First-principles data

compound	space group	system	theory	computed VBM–CBM gap [eV]
tetragonal Au$_4$GeBi$_2$S	No. 121	fixed In$_4$GeBi$_2$S cell	HSE06 hybrid DFT	0.0